| compound | symmetry | case | method | remark | result |
|---|---|---|---|---|---|
| isolated slab with 8 metal-atom layers built from bulk ferroelectric Pca21 Hf0.5Zr0.5O2 in the (001) orientation | - | polar axis along c, alternating Hf/Zr layers, uptake of 2 H2O per 26 Å² on each face, face polarity labels taken from the as-cut slab | r2SCAN+rVV10 | not checked against measurements; the film left that phase as it relaxed, and what it became depends on the search | mean cation Bader charge QB in cation layer 1 from the positively polarised surface 2.69 e; mean cation Bader charge QB in cation layer 2 from the positively polarised surface 2.67 e; mean cation Bader charge QB in cation layer 3 from the positively polarised surface 2.66 e; mean cation Bader charge QB in cation layer 4 from the positively polarised surface 2.66 e; mean cation Bader charge QB in cation layer 5 from the positively polarised surface 2.66 e; mean cation Bader charge QB in cation layer 6 from the positively polarised surface 2.66 e |
| polar o-Hf0.5Zr0.5O2 with 6.25% of the cations replaced by Ge | - | (001)-oriented film at +2% epitaxial strain, biaxial, one Hf15Zr15Ge2O64 special quasirandom structure, uniform switching through the t-phase | r2SCAN+rVV10 | the tetragonal structure is distorted | average anion displacement during polarization switching, measured against the cations 0.418 Å; Z* of an anion averaged over its travel -1.85 e |
| pristine (001) facet of C54-type TiSi2 | - | C atom (bonded to H and 2 C, and to Ti of the surface) of intact adsorbed HfCp(NMe2)3, surface coverage 0.64 nm⁻² | r2SCAN+rVV10 | the thin slab distorts; the surface is metastable, as it has a lower form; partly dissociated, with a bond stretched by over 18% | bond length d(C-H) 1.09 Å; length of the shortest carbon–carbon bond 1.41 Å; C-C bond length (max) 1.42 Å; interatomic distance of the C-Ti bond (adsorbate to substrate) 2.43 Å; Δz above the uppermost heavy atom of the adsorbate-free surface 2.5 Å |
| BaCuN | C2/c | r2SCAN structure, axes b < c < a | r2SCAN + Boltzmann transport with a constant mean free path | not checked against measurements; its Fermi surface is small, so slight doping could change this greatly; it has a gap, or nearly one, in some functional, so may be no metal | orbital MR (B ⊥ I, Bλ = 100 T nm, three-axis average) 5.4 %; orbital MR (B ⊥ I, Bλ = 1000 T nm, three-axis average) 210 %; ordinary (orbital) longitudinal magnetoresistance averaged over three axes at a field–mean-free-path product of 100 T nm 1.6 %; ordinary (orbital) longitudinal magnetoresistance averaged over three axes at a field–mean-free-path product of 1000 T nm 11 % |
| amorphous InGaZnO4 of low density (5.24 g/cm³) | - | Ga atom (bonded to 4 O; 3.91 Å from the defect) at an O vacancy holding two H (charge +2; as one H on metal and a hydroxyl; the missing O was bonded to 2 Ga and 2 Zn; nearest metals Ga at 1.8 Å, Ga at 1.9 Å, Zn at 2.6 Å, Zn at 3.4 Å and Zn at 3.6 Å) | LAK on r2SCAN geometries | such values missed their lab check; a learned potential made the glass; includes a lasting rearrangement of the glass | ⁷¹Ga QCC (C_Q) 17.1 MHz |
| gas-phase abstraction Ru(Me-amd)2(CO)2 + H → Ru(CH3NC(CH3)NCH2)(Me-amd)(CO)2 + H2 | - | Me-amd: N,N'-dimethylacetamidinate | ωB97M-V//ωB97X-D3(BJ) | - | κ_Eck at 100 °C for the highest-lying TS 1.6; κ_Eck at 200 °C for the highest-lying TS 1.4; κ_Eck at 300 °C for the highest-lying TS 1.2; κ_Eck at 400 °C for the highest-lying TS 1.2 |
| InAs (F-43m) with 6.25% of the As atoms replaced by Te (1.1×10²¹ cm⁻³) | - | ordered doping with neutral centers, lattice parameters constrained to undoped r2SCAN+rVV10 values, excluding spin-orbit coupling | HSE06 on r2SCAN geometries | this method missed its lab check | calculated ΔEg (undoped host, same electron density, jellium background) -0.055 eV |
| wurtzite GaN | P63mc | interstitial Ni, net spin 2 μB at charge +2 and 1 μB at charge +1 | hybrid DFT (HSE06) | such barriers missed their lab check, and real ones can be far lower | classical electron capture barrier at charge +2 from the configuration coordinate diagram 0.71 eV; non-radiative electron-capture barrier by Marcus theory, starting from charge state +2 0.27 eV; classical hole capture barrier at charge +1 from the configuration coordinate diagram 0.03 eV; Eb (Marcus), hole capture, q = +1 0.03 eV |
| Sc-substituted polar orthorhombic Hf0.5Zr0.5O2 with Sc on 6.25% of cation sites and 1.56% of the O sites vacant to compensate it | - | (111) film, in-plane biaxial strain +3%, a single quasi-random Hf15Zr15Sc2O63 configuration | r2SCAN+rVV10 | - | ECN(O) 3.3; mean bond length at O sites 2.145 Å |
| the reaction CCHCHCHC* → CHCHCHC* + C* on Rh(111) precovered with 6.0 O per nm² | - | 1.01 nm² cell | optB88-vdW//rev-vdW-DF2 | the same calculation in rev-vdW-DF2 missed its lab check on clean surfaces' barriers | intrinsic activation energy of the surface step, from the adsorbed reactant 1.87 eV; activation barrier for the back reaction starting from separately adsorbed products 0.82 eV; ΔETS relative to the clean surface (gas-phase reference for both) 1.01 eV |
| H-terminated InP(001)-(2×2) apart from the reaction site | - | reaction CH3* → CH3(g) (desorption of a radical) at a surface P atom, one H on each dimer, a neighbouring P bears H, 1.39 nm² cell | r2SCAN+rVV10 | - | length of the P-C bond before it breaks 1.84 Å |
| monoclinic HfO2 | - | vacant O site neighboring a C atom occupying an O lattice site, charge +1, spin 1/2, on the O site with 4 Hf at a mean 2.20 Å and the O site with 3 Hf at a mean 2.08 Å, about C1 symmetry, nucleus: Hf with 6 O at 2.05 to 2.28 Å and 1 C at 2.37 Å, 2.37 Å from the atom with the most spin | DD-PBE0 on HSE06 geometries | this charge is never the stable one | spin-up minus spin-down electron count in the atom's Voronoi cell 0.027 electrons |
| *SiBrCl2 → *SiBrCl + *Cl on t-WSi2(112) (tetragonal phase, Si-terminated) | - | - | r2SCAN+rVV10//rev-vdW-DF2 | not checked against measurements | reaction energy for separately adsorbed reactants and products -0.49 eV |
| SiH3(NMe2) on the adsorbate-free Pd(111) surface | - | coverage 0.95 per nm², reacted: split into SiC2H7N (on Pd) and 2 × H (on Pd), 2 Si-H bonds opened | r2SCAN+rVV10 | this method missed its lab check | energy of reactive adsorption from the gas phase, negative for exothermic adsorption -3.96 eV |
| adsorbate-free Cu(100) surface | - | ordered monolayer of the phosphonic acid C11H25O3P (R-PO(OH)2 → RPO3H* + ½ H2, R = undecyl), packing density 3.94 molecules/nm², 1 per supercell | rev-vdW-DF2 | this kind of calculation missed its lab check; such changes were mostly too negative | work function shift ΔΦ on coating -1.32 eV |
| clean (110) surface of GaP | - | recoil ejection of P from the surface, P atom 0.01 Å below the topmost atom, with 3 P-Ga bonds to the surface, 8.15 eV recoil along the outward surface normal, 1.25 nm² cell, 0 K, single trajectory | r2SCAN molecular dynamics | - | maximum restoring force on the P atom 4.07 eV/Å; outward normal displacement of P at peak force 1.16 Å; outgoing angle θ_out measured from the normal as the P gets clear of the surface 38 degrees; tangential kinetic energy of the phosphorus atom as it breaks free of the surface 0.46 eV; slab kinetic energy at the moment of P escape 0.40 eV; maximum displacement magnitude among slab atoms when the P recoil has just cleared the surface 0.61 Å |